Calculated properties

DD-PBE0 on r2SCAN geometries run on interstitially incorporated Mg in amorphous GeO2, charge +2, Fermi level at mid-gap, mean over cells' lowest sites (remark: not checked against measurements; a learned potential made the glass) finished: incorporation energy relative to an isolated Mg atom = -6.07 eV
rev-vdW-DF2 on r2SCAN+rVV10 geometries run on densified a-SiO2, one triplet O2 molecule, at one cell's lowest site, centred 2.79 Å from the nearest atom of the undisturbed glass, closest contact O to O 2.75 Å (remark: not checked against measurements; the glass is a bond-switching model; the search can miss sites where the gas takes an electron or reacts) finished: incorporation energy relative to the isolated gas species (negative if bound) = -0.13 eV
r2SCAN+rVV10 on rescaled r2SCAN geometries run on Ni2Al3 in P-3m1, O trapped at a vacancy of Al, the lowest of the inequivalent Al sites, O next to 3 Al, one Ni atom moved from its own site to a site of Al, including the vacancy's formation, O taken from O2 gas, removed Al referred to the pure element (remark: not checked against measurements) finished: solution energy E_sol excluding zero-point energy = -0.19 eV, impurity solution energy after r2SCAN zero-point correction = -0.16 eV
RPBE on r2SCAN geometries run on interstitially incorporated Rh in amorphous W64B20N16, relaxed from the largest voids, mean over sites (remark: not checked against measurements; a learned potential made the glass) finished: solution energy with respect to elemental bulk Rh = 0.22 eV
RPBE on r2SCAN geometries run on W2N in I41/amd, Al on W's site (remark: not checked against measurements; the host's order may not be its lowest) finished: defect formation energy of dissolved Al, chemical potentials fixed by bulk Al and bulk W = -0.62 eV
optB86b-vdW on r2SCAN geometries run on copper dialuminide in I4/mcm, Ni_Al defect (remark: not checked against measurements) finished: defect formation energy of dissolved Ni, chemical potentials fixed by bulk Ni and bulk Al = 0.30 eV
PBEsol on r2SCAN geometries run on interstitially incorporated Ni in amorphous SiO2, charge +1, Fermi level at mid-gap, mean over cells' lowest sites (remark: not checked against measurements; a learned potential made the glass) finished: solution energy with respect to elemental bulk Ni = 3.00 eV, incorporation energy relative to an isolated Ni atom = -2.46 eV
r2SCAN run on dititanium nitride in P42/mnm, Li_Ti defect, rich limits set by the pure elements or spontaneous vacancies, ignoring other compounds (remark: not checked against measurements) finished: E_sol(Li), Ti-rich, μ_Li = E_bulk(Li) = 2.03 eV, E_sol(Li), N-rich, μ_Li = E_bulk(Li) = -0.17 eV
RPBE on rescaled r2SCAN geometries run on Al3Sc in Pm-3m, N trapped at a vacancy of Sc, N next to 4 Al and 1 Sc, including the vacancy's formation, N taken from N2 gas, removed Sc referred to the pure element (remark: not checked against measurements) finished: solution energy E_sol excluding zero-point energy = 1.83 eV, impurity solution energy after r2SCAN zero-point correction = 1.84 eV
r2SCAN+rVV10 run on Si4O5N2 glass, one He atom, at one cell's lowest site, centred 2.82 Å from the nearest atom of the undisturbed glass, closest contact He to O 2.83 Å (remark: not checked against measurements; a learned potential made the glass) finished: incorporation energy relative to the isolated gas species (negative if bound) = -0.04 eV, zero-point correction to the dissolution energy = 0.02 eV
PBEsol on rescaled r2SCAN geometries run on palladium silicide in P-62m, O_i defect, most stable site, O taken from H2O with release of H2 (remark: not checked against measurements) finished: solution energy E_sol excluding zero-point energy = 2.51 eV, impurity solution energy after r2SCAN zero-point correction = 2.27 eV
PBE0-D3(BJ) on r2SCAN+rVV10 geometries run on hydrogenated amorphous carbon with 36 atomic percent hydrogen (simulated as C96H54), one Cl2 molecule, at one cell's lowest site, centred 1.66 Å from the nearest atom of the undisturbed glass, closest contact Cl to H 1.93 Å (remark: not checked against measurements; the glass is a bond-switching model; for the intact gas, which may also react with the glass) finished: incorporation energy relative to the isolated gas species (negative if bound) = 4.10 eV
r2SCAN+rVV10 on rescaled r2SCAN geometries run on titanium trialuminide in I4/mmm, Cl_i defect, most stable site, Cl next to 3 Al and 2 Ti, host Al displaced off the lattice sites, Cl taken from HCl with release of H2 (remark: not checked against measurements) finished: solution energy E_sol excluding zero-point energy = 4.51 eV, impurity solution energy after r2SCAN zero-point correction = 4.52 eV
DD-PBE0 on r2SCAN geometries run on interstitially incorporated Cu in amorphous Na2Si2O5, charge +1, Fermi level at mid-gap, mean over cells' lowest sites (remark: not checked against measurements; a learned potential made the glass) finished: incorporation energy relative to an isolated Cu atom = -2.83 eV
PBEsol on r2SCAN geometries run on titanium nitride in Fm-3m, Ni_Ti defect (remark: not checked against measurements; may not be converged with the cell's size) finished: defect formation energy of dissolved Ni, chemical potentials fixed by bulk Ni and bulk Ti = 4.89 eV
r2SCAN on r2SCAN+rVV10 geometries run on amorphous SiO2 containing one OH for every six silicon atoms (simulated as Si36O75H6), one Xe atom, at one cell's lowest site, centred 2.97 Å from the nearest atom of the undisturbed glass, closest contact Xe to O 3.22 Å (remark: not checked against measurements; the glass is a bond-switching model) finished: incorporation energy relative to the isolated gas species (negative if bound) = 0.27 eV
r2SCAN run on molybdenum mononitride in Pnma, Al_Mo defect (remark: not checked against measurements; the perfect host can distort, which makes this less sure) finished: defect formation energy of dissolved Al, chemical potentials fixed by bulk Al and bulk Mo = -0.37 eV
optB86b-vdW on r2SCAN geometries run on molybdenum disilicide in I4/mmm, Sn_i defect (remark: not checked against measurements; may not be converged with the cell's size; a lower, disordered structure isn't counted; it pushes an atom of Si off its site) finished: Sn defect formation energy (reference: elemental bulk Sn) = 7.07 eV
PBEsol on r2SCAN geometries run on an extra Al atom in borosilicate glass with four B to 15 Si, charge +3, Fermi level at mid-gap, mean over cells' lowest sites (remark: not checked against measurements; the glass is a bond-switching model) finished: solution energy with respect to elemental bulk Al = 4.64 eV, incorporation energy relative to an isolated Al atom = 0.83 eV
HSE06 on r2SCAN geometries run on an extra Cu atom in amorphous Y2Si2O7, charge 0, mean over cells' lowest sites (remark: not checked against measurements; a learned potential made the glass) finished: incorporation energy relative to an isolated Cu atom = -0.29 eV
r2SCAN run on CoSi in P213, interstitial O, most stable site, O next to 2 Si and 2 Co, O taken from H2O with release of H2 (remark: not checked against measurements) finished: solution energy E_sol excluding zero-point energy = 3.71 eV, solution energy E_sol including zero-point energy = 3.52 eV
r2SCAN+rVV10 run on hydrogenated amorphous silicon carbide (a-SiC:H, 42 at.% H, Si40C44H60 cell), one NH3 molecule, at one cell's lowest site, centred 2.8 Å from the nearest atom of the undisturbed glass, closest contact H to H 2.36 Å (remark: not checked against measurements; the glass is a bond-switching model) finished: incorporation energy relative to the isolated gas species (negative if bound) = -0.50 eV, zero-point correction to the dissolution energy = 0.03 eV
r2SCAN run on tungsten mononitride in Pm-3m, V_N–F complex, F next to 4 W and 8 N, including the vacancy's formation, F taken from HF with release of H2, removed N referred to the pure element (remark: not checked against measurements) finished: solution energy E_sol excluding zero-point energy = 1.42 eV, solution energy E_sol including zero-point energy = 1.36 eV
r2SCAN run on NiSi in Pnma, Ti on Si's site (remark: not checked against measurements) finished: defect formation energy of dissolved Ti, chemical potentials fixed by bulk Ti and bulk Si = 0.54 eV
PBE0-D3(BJ) on r2SCAN+rVV10 geometries run on amorphous SiOCN containing 11 atomic percent hydrogen (modeled as Si40O40N18C10H14), one Kr atom, at one cell's lowest site, centred 2.87 Å from the nearest atom of the undisturbed glass, closest contact Kr to H 2.88 Å (remark: not checked against measurements; the glass is a bond-switching model) finished: incorporation energy relative to the isolated gas species (negative if bound) = -0.36 eV
optB86b-vdW on r2SCAN geometries run on TiTaN2 in I41/amd, Ru on Ta's site, an ordered alloy (remark: not checked against measurements) finished: defect formation energy of dissolved Ru, chemical potentials fixed by bulk Ru and bulk Ta = 3.47 eV
r2SCAN on r2SCAN+rVV10 geometries run on hydrogenated amorphous silicon nitride (SiN:H) with 20% H (modelled as Si44N62H26), one N2 molecule, at one cell's lowest site, centred 2.13 Å from the nearest atom of the undisturbed glass, closest contact N to H 2.11 Å (remark: not checked against measurements; the glass is a bond-switching model; for the intact gas, which may also react with the glass) finished: incorporation energy relative to the isolated gas species (negative if bound) = 0.72 eV
r2SCAN+rVV10 on r2SCAN geometries run on interstitially incorporated Pb in amorphous Al2O3, charge +1, Fermi level at mid-gap, mean over cells' lowest sites (remark: not checked against measurements; a learned potential made the glass; the glass settled further in some cells) finished: solution energy with respect to elemental bulk Pb = 2.35 eV, incorporation energy relative to an isolated Pb atom = -0.75 eV
PBEsol on r2SCAN geometries run on pentatitanium trisilicide in P63/mcm, Na_Si defect (remark: not checked against measurements) finished: defect formation energy of dissolved Na, chemical potentials fixed by bulk Na and bulk Si = 5.83 eV
RPBE on r2SCAN geometries run on interstitially incorporated Ag in amorphous Ta50N32O18, relaxed from the largest voids, mean over sites (remark: not checked against measurements; a learned potential made the glass; the glass settled further at some sites) finished: solution energy with respect to elemental bulk Ag = 2.22 eV
PBEsol on r2SCAN geometries run on tantalum carbide in Fm-3m, Zn_Ta defect (remark: not checked against measurements) finished: defect formation energy of dissolved Zn, chemical potentials fixed by bulk Zn and bulk Ta = 3.80 eV
RPBE on r2SCAN geometries run on interstitially incorporated W in amorphous TiN, relaxed from the largest voids, mean over sites (remark: not checked against measurements; a learned potential made the glass; the glass settled further at some sites) finished: solution energy with respect to elemental bulk W = 1.56 eV